First-principles data

According to r2SCAN meta-GGA, MoWB (P3m1) has a Debye temperature from elastic constants of 518.0 K.
At the r2SCAN meta-GGA level, AlCuPt2 (P3m1) shows a Debye temperature from elastic constants of 314.0 K.
At the DFT (PBEsol) level, TlSe-type InTlS2 (I4/mcm) shows a Debye temperature from elastic constants of 175.6 K.
According to DFT (PBE), NbSiC2 (P-4m2) has a Debye temperature from elastic constants of 473.0 K.
According to DFT (PBEsol), YC2 (P6/mmm) has a Debye temperature from elastic constants of 652.2 K.
At the DFT (PBEsol) level, HfTiCN (P3m1) shows a Debye temperature from elastic constants of 595.4 K.
According to DFT (PBEsol), ordered Ga0.75Al0.25Sb (P-4m2) has a Debye temperature from elastic constants of 261.6 K.
According to DFT-LDA, ordered Ta0.5Nb0.5C (P-3m1) has a Debye temperature from elastic constants of 587.4 K.
According to DFT (PBEsol), WSi (P-6m2) has a Debye temperature from elastic constants of 424.9 K.
At the r2SCAN meta-GGA level, ordered Mg0.5Hg0.5S (P-4m2) shows a Debye temperature from elastic constants of 217.8 K.
At the DFT-LDA level, Cs3NaCl4 (Pm-3m) shows a Debye temperature from elastic constants of 158.4 K.
According to DFT (PBEsol), GaBPSb (P3m1) (+4.5% biaxial strain in the (0001) plane) has a Debye temperature from elastic constants of 417.5 K.
At the DFT (PBEsol) level, AlMoWNi (F-43m) shows a Debye temperature from elastic constants of 301.8 K.
At the DFT (PBEsol) level, hexagonal InN (+1.2% biaxial strain in the (0001) plane) shows a Debye temperature from elastic constants of 375.8 K. When unstrained InN (P63mc) is measured, the Debye temperature is 660 K (calorimetric, fit over narrow temperature range, heat capacity Debye fit).
At the DFT (PBEsol) level, InAl2N3 (I-4m2) shows a Debye temperature from elastic constants of 616.5 K.
According to DFT-LDA, SnGeSi4 (I-4m2) has a Debye temperature from elastic constants of 447.5 K.
At the DFT (PBEsol) level, TiMoGe2 (P4mm) shows a Debye temperature from elastic constants of 455.0 K.
At the DFT (PBEsol) level, InScN2 (P-4m2) shows a Debye temperature from elastic constants of 394.6 K.
At the DFT (PBEsol) level, InAg3 (Pmm2) shows a Debye temperature from elastic constants of 199.2 K.
According to DFT (PBEsol), ordered InP0.75As0.25 (P-4m2) has a Debye temperature from elastic constants of 278.8 K.
According to DFT (PBEsol), hcp Hf (P63/mmc) has a Debye temperature from elastic constants of 240.0 K. When it is measured, the Debye temperature is 252 K (low-temperature value).
At the r2SCAN meta-GGA level, Mo2Nb (I4/mmm) shows a Debye temperature from elastic constants of 427.3 K.
According to DFT (PBEsol), Na4HCl3 (Pm-3m) has a Debye temperature from elastic constants of 335.7 K.
According to DFT-LDA, B2 AuMg has a Debye temperature from elastic constants of 256.0 K.